DFT results

the alloy Cu0.917Pt0.083 with atoms randomly distributed on an fcc lattice was studied in r²SCAN, where its ⟨q_Bader(Cu)⟩ equals 0.06 e and its ⟨q_Bader(Pt)⟩ equals -0.68 e. Within r²SCAN, the alloy Cu0.917Ni0.083 with atoms randomly distributed on an fcc lattice is found to have a ⟨q_Bader(Cu)⟩ of 0.01 e and a ⟨q_Bader(Ni)⟩ of -0.07 e. Pd78Cu6Si16, amorphous phase (spin-restricted) was studied in r²SCAN (remark: a learned potential made the glass), where its average net Bader charge of Cu equals 0.23 e, its average net Bader charge of Pd equals -0.25 e and its average net Bader charge of Si equals 1.13 e. a random fcc Cu0.917Ti0.083 alloy was studied in r²SCAN (remark: this method probably overstates the magnetism), where its ⟨q_Bader(Cu)⟩ equals -0.12 e and its ⟨q_Bader(Ti)⟩ equals 1.34 e.